Calculated properties

Calculations on Ba17HgSb6B6O18 (space group P31m) with HSEsol yield a formation energy of -2.42 eV/atom.